crystal	space group	case	method	remark	result
NaCdTeI	R3m	-	DFT-LDA	-	electron effective mass 0.34 m_e
Ba2Ir2Zn	R-3m, rhombohedral	-	r²SCAN	-	formation energy -0.3 eV/atom
ScIn3O6	Pmn21, orthorhombic	-	r2SCAN+D3(BJ)-ATM	doubtful: it includes the strain energy of another functional's geometry	energy of mixing from Sc2O3 and In2O3 in the Pnma structure 1.107 meV/atom
SiS2	P42/mnm, tetragonal	-	HSEsol	-	calculated smallest direct gap 0.797 eV
Ru2PtCuAl2	C2, monoclinic	-	r²SCAN	-	volume 14 Å³/atom
CuAgBr2	P-4m2, tetragonal	-	r2SCANh	doubtful: it includes the strain energy of another functional's geometry	energy of mixing from CuBr and AgBr in the F-43m structure 6.871 meV/atom
MoZr2Se3Te3	Cm	-	r2SCAN+rVV10	not the ground state	formation energy -0.9 eV/atom
AgCuIn2Te4	I-42m, tetragonal	+2% equibiaxial strain in (001)	r²SCAN	-	lattice constant a 6.498 Å; lattice constant c 12.33 Å; density 5.814 g/cm³; mean distance to the nearest neighbour 2.679 Å; shortest distance from Cu to its first shell of neighbours 2.587 Å; longest distance from Cu to its first shell of neighbours 2.587 Å
K2CaI3Br	Cm, monoclinic	-	r²SCAN	-	mean distance from Br to its nearest neighbour 2.938 Å; mean distance from I to its nearest neighbour 3.121 Å
SrCaAuP	F-43m, cubic	-	N12-SX	-	calculated smallest direct gap 0.956 eV
Sc2MoB6	P6/mmm, hexagonal	-	GGA-PBEsol	-	density of states within about 0.2 eV of the Fermi level 0.141 states/eV per atom; shear modulus (Hill average) 233.9 GPa; Young's modulus (Hill average) 530.9 GPa; elastic constant C11 598.7 GPa; elastic constant C12 49.81 GPa; elastic constant C13 125.0 GPa
Cd6S5Se	Pmm2, orthorhombic	-	PBEsol+U	-	calculated band gap 0.8 eV
KNa4CuO2Se	P4/mmm, tetragonal	-	N12	without LO-TO splitting	highest zone-center phonon 640 cm-1
ZrSe2Br2	C2/m, monoclinic	-3.6% equibiaxial strain in (001)	HSE06+D3	-	calculated band gap 2.1 eV
1T-SnSe2	P-3m1	+2.25% shear strain between [11-20] and [0001]	optB88-vdW	-	lowest optical phonon at the zone centre (negative if imaginary) 116.2 cm⁻¹
ZrNiCuSi2	I-4m2, tetragonal	-	SOGGA	-	calculated band gap 0.0 eV
HgCd5S3Se3	P3m1, trigonal	-	Stillinger-Weber (force field)	-	volume 26 Å³/atom
ordered Sn0.125Ge0.125Si0.75	Cm, monoclinic	-	HISS	-	calculated smallest direct gap 1.325 eV
Ca4N2BrI	R-3m, rhombohedral	-	GGA-PBEsol	-	formation energy -1.4 eV/atom
ordered Sn0.125Si0.875C	P-4m2, tetragonal	-	GFN1-xTB (tight binding)	-	calculated band gap 1.8 eV
BaCaZnBi2	Cmc21, orthorhombic	+1.5% equibiaxial strain in (001)	r²SCAN	-	lowest optical phonon at the zone centre (negative if imaginary) 42.14 cm⁻¹
TiTaPd2Si2	Amm2	-	GGA-PBEsol	-	volume 15 Å³/atom
K2TaNb5O16	P1, triclinic	-	SevenNet-0 (machine-learned potential)	-	shear modulus (Hill average) 44.01 GPa; Young's modulus (Hill average) 111.8 GPa; Poisson's ratio (Hill average) 0.270; longitudinal speed of sound in a polycrystal 5.323 km/s; transverse speed of sound in a polycrystal 2.988 km/s; elastic Debye temperature 413.2 K
ordered Ba0.5Ca1.5Zn	P4mm, tetragonal	lattice parameters set to BaSr3Zn2 values	HSE	-	calculated band gap 0.0 eV
Au3Ge	Pm-3m, cubic	-	HSE	-	bulk modulus 119 GPa
ordered SrSb2.5As0.5	Cm, monoclinic	-	HSE	-	calculated band gap 0.3 eV
RuCo2Ag	P3m1, trigonal	pressure: 3 GPa	GGA-PBEsol	-	volume 13 Å³/atom
CsK2Br3	P-3m1, trigonal	-	DFT-LDA	-	calculated smallest direct gap 3.869 eV
PdMn7	Fm-3m, cubic	-1% equibiaxial strain in (001)	GGA-PBEsol	doubtful	density 9.220 g/cm³; mean distance to the nearest neighbour 2.470 Å; shortest distance from Pd to its first shell of neighbours 2.470 Å; longest distance from Pd to its first shell of neighbours 2.517 Å; strain normal to the (001) plane 2.686 %
Ba2LuPO6	Fm-3m	on the lattice of Ba2LuSbO6	DFT-LDA	-	calculated band gap 3.0 eV
LaZn4In	Cmmm	on the lattice of LaCu4In	GGA-PBEsol	-	electron-phonon coupling constant λ 0.242; electrons' mean free path at 300 K 14.33 nm
Ca2Ag3	Immm, orthorhombic	-	PET-OMat-S (machine-learned potential)	-	bulk modulus 44 GPa